## θ-aluminum(III) oxide, substitutional Si impurity at the Al site, 4-fold O-coordinated Al site, mean distance 1.77 Å, total magnetic moment 1 μB for q = 0 and 0 μB for q = -1
HSE results
remark: one charge is never the lowest (negative U); from an extrapolated curve; such values missed their lab check
ΔE_rel at q = -1, initial geometry q = 0: 1.60 eV
S (q = -1, from the q = 0 geometry): 21

## monoclinic hafnium(IV) oxide, S-H pair (S_O–H_i), 3-fold Hf-coordinated O site, mean distance 2.08 Å, total magnetic moment 0 μB for q = +3 and 1 μB for q = +2
DD-r2SCAN results
remark: it has rearranged away from the named sites; a lower electronic state was found; one charge is never the lowest (negative U); such values missed their lab check
ΔE_rel at q = +3, initial geometry q = +2: 2.52 eV
S (q = +3, from the q = +2 geometry): 43
effective phonon energy ħΩ in charge state +3, along the +3/+2 configuration coordinate: 56 meV
ΔE_rel at q = +2, initial geometry q = +3: 2.39 eV
S (q = +2, from the q = +3 geometry): 75
effective phonon energy ħΩ in charge state +2, along the +3/+2 configuration coordinate: 30 meV

## diamond cubic Si (Fd-3m), Sb on Si's site next to interstitial Si, net spin 0 μB at charge +1 and 1 μB at charge 0, in a metastable form at charge +1
DD-r2SCAN results
remark: it has rearranged away from the named sites; such values missed their lab check
ΔE_rel at q = +1, initial geometry q = 0: 0.04 eV
S (q = +1, from the q = 0 geometry): 2.8
effective phonon energy ħΩ in charge state +1, along the +1/0 configuration coordinate: 13 meV
ΔE_rel at q = 0, initial geometry q = +1: 0.04 eV
S (q = 0, from the q = +1 geometry): 2.9
effective phonon energy ħΩ in charge state 0, along the +1/0 configuration coordinate: 14 meV

## zinc-blende gallium monoarsenide, B-vacancy pair (B_Ga–V_As), spin state with total moment 0 μB for defect charge +1 and 1 μB for defect charge 0, metastable form of the defect at charge 0
HSE results
remark: such values missed their lab check
ΔE_rel at q = +1, initial geometry q = 0: 0.19 eV
S (q = +1, from the q = 0 geometry): 7.6
effective phonon energy ħΩ in charge state +1, along the +1/0 configuration coordinate: 24 meV
ΔE_rel at q = 0, initial geometry q = +1: 0.14 eV
S (q = 0, from the q = +1 geometry): 6.2
effective phonon energy ħΩ in charge state 0, along the +1/0 configuration coordinate: 22 meV

## cubic yttrium sesquioxide (Ia-3), substitutional Cu impurity at the Y site, Y site in a shell of 6 O, mean radius 2.28 Å, charge states 0 and -1 with net moments of 2 μB and 1 μB respectively, the -1 state being metastable
r²SCAN results
remark: such values missed their lab check
ΔE_rel at q = 0, initial geometry q = -1: 1.03 eV
S (q = 0, from the q = -1 geometry): 28
effective phonon energy ħΩ in charge state 0, along the 0/-1 configuration coordinate: 31 meV
ΔE_rel at q = -1, initial geometry q = 0: 1.12 eV
S (q = -1, from the q = 0 geometry): 36
effective phonon energy ħΩ in charge state -1, along the 0/-1 configuration coordinate: 25 meV

## rock-salt magnesium monoxide, substitutional Co impurity at the Mg site, spin state with total moment 0 μB for defect charge +1 and 1 μB for defect charge 0, metastable form of the defect at charge 0
DD-r2SCAN results
remark: the spin is unsure; a lower electronic state was found; such values missed their lab check
ΔE_rel at q = +1, initial geometry q = 0: 1.72 eV
S (q = +1, from the q = 0 geometry): 23
effective phonon energy ħΩ in charge state +1, along the +1/0 configuration coordinate: 70 meV
ΔE_rel at q = 0, initial geometry q = +1: 1.89 eV
S (q = 0, from the q = +1 geometry): 26
effective phonon energy ħΩ in charge state 0, along the +1/0 configuration coordinate: 70 meV

## β-trisilicon tetranitride, B-C pair (B_Si–C_Si), net spin moment: 0 μB for charge -1, 1 μB for charge -2
DD-r2SCAN results
remark: the pair isn't bound at some charges; from an extrapolated curve; such values missed their lab check
ΔE_rel at q = -2, initial geometry q = -1: 2.76 eV
S (q = -2, from the q = -1 geometry): 59

## C (Fd-3m), Sn on C's site next to a vacancy of C, net spin 1 μB at charge -1 and 0 μB at charge -2
HISS results
remark: such values missed their lab check
ΔE_rel at q = -1, initial geometry q = -2: 0.04 eV
S (q = -1, from the q = -2 geometry): 0.41
effective phonon energy ħΩ in charge state -1, along the -1/-2 configuration coordinate: 101 meV
ΔE_rel at q = -2, initial geometry q = -1: 0.04 eV
S (q = -2, from the q = -1 geometry): 0.42
effective phonon energy ħΩ in charge state -2, along the -1/-2 configuration coordinate: 103 meV

## monoclinic zirconium(IV) oxide, substitutional N impurity at the O site, 3-fold Zr-coordinated O site, mean distance 2.09 Å, total magnetic moment 0 μB for q = +5 and 1 μB for q = +4
HSE results
remark: it has rearranged away from the named sites; such values missed their lab check
ΔE_rel at q = +5, initial geometry q = +4: 1.36 eV
S (q = +5, from the q = +4 geometry): 30
effective phonon energy ħΩ in charge state +5, along the +5/+4 configuration coordinate: 41 meV
ΔE_rel at q = +4, initial geometry q = +5: 1.42 eV
S (q = +4, from the q = +5 geometry): 29
effective phonon energy ħΩ in charge state +4, along the +5/+4 configuration coordinate: 45 meV

## bixbyite diindium trioxide (Ia-3), N in an interstitial position, net spin moment: 1 μB for charge +2, 2 μB for charge +1
HSE results
remark: from an extrapolated curve; such values missed their lab check
ΔE_rel at q = +2, initial geometry q = +1: 2.72 eV
ΔE_rel at q = +1, initial geometry q = +2: 3.13 eV

## 4H-SiC (P63mc), B on C's site next to Mg on Si's site, on the quasi-cubic site of C and the quasi-cubic site of Si, net spin 1 μB at charge +2 and 2 μB at charge +1
HSE results
remark: it has rearranged away from the named sites; one charge is never the lowest (negative U); the same atoms are lower as another defect; such values missed their lab check
ΔE_rel at q = +2, initial geometry q = +1: 0.44 eV
S (q = +2, from the q = +1 geometry): 10
effective phonon energy ħΩ in charge state +2, along the +2/+1 configuration coordinate: 38 meV
ΔE_rel at q = +1, initial geometry q = +2: 0.47 eV
S (q = +1, from the q = +2 geometry): 11
effective phonon energy ħΩ in charge state +1, along the +2/+1 configuration coordinate: 39 meV

## germanium-I, C-S pair (C_Ge–S_Ge), net spin moment: 1 μB for charge +1, 0 μB for charge 0
DD-r2SCAN results
remark: such values missed their lab check
ΔE_rel at q = +1, initial geometry q = 0: 0.09 eV
S (q = +1, from the q = 0 geometry): 4.6
effective phonon energy ħΩ in charge state +1, along the +1/0 configuration coordinate: 21 meV
ΔE_rel at q = 0, initial geometry q = +1: 0.10 eV
S (q = 0, from the q = +1 geometry): 4.5
effective phonon energy ħΩ in charge state 0, along the +1/0 configuration coordinate: 23 meV

## hexagonal lanthanum sesquioxide (P-3m1), substitutional Ge impurity at the La site, net spin moment: 0 μB for charge +1, 1 μB for charge 0
r²SCAN results
remark: one charge is never the lowest (negative U); such values missed their lab check
ΔE_rel at q = +1, initial geometry q = 0: 1.85 eV
S (q = +1, from the q = 0 geometry): 55
effective phonon energy ħΩ in charge state +1, along the +1/0 configuration coordinate: 31 meV
effective phonon energy ħΩ in charge state 0, along the +1/0 configuration coordinate: 30 meV

## hafnium zirconate (HfZrO4) (Pc), N in an interstitial position, net spin moment: 1 μB for charge -2, 0 μB for charge -3
r²SCAN results
remark: one charge is never the lowest (negative U); the same atoms are lower as another defect; such values missed their lab check
ΔE_rel at q = -2, initial geometry q = -3: 1.33 eV
S (q = -2, from the q = -3 geometry): 40
effective phonon energy ħΩ in charge state -2, along the -2/-3 configuration coordinate: 29 meV
ΔE_rel at q = -3, initial geometry q = -2: 1.54 eV
S (q = -3, from the q = -2 geometry): 42
effective phonon energy ħΩ in charge state -3, along the -2/-3 configuration coordinate: 32 meV

## wurtzite gallium mononitride (P6_3mc), O-vacancy pair (O_N–V_Ga), net spin moment: 1 μB for charge +1, 2 μB for charge 0
DD-r2SCAN results
remark: the spin is unsure; may be a broken-symmetry spin state; such values missed their lab check
ΔE_rel at q = +1, initial geometry q = 0: 0.65 eV
S (q = +1, from the q = 0 geometry): 16
effective phonon energy ħΩ in charge state +1, along the +1/0 configuration coordinate: 35 meV
ΔE_rel at q = 0, initial geometry q = +1: 0.55 eV
S (q = 0, from the q = +1 geometry): 13
effective phonon energy ħΩ in charge state 0, along the +1/0 configuration coordinate: 34 meV

## zinc-blende SiGe (F-43m), P on Ge's site next to a vacancy of Ge, an ordered alloy, net spin 1 μB at charge 0 and 0 μB at charge -1
HSE results
remark: the same atoms are lower as another defect; it has rearranged away from the named sites; such values missed their lab check
ΔE_rel at q = 0, initial geometry q = -1: 0.28 eV
ΔE_rel at q = -1, initial geometry q = 0: 0.22 eV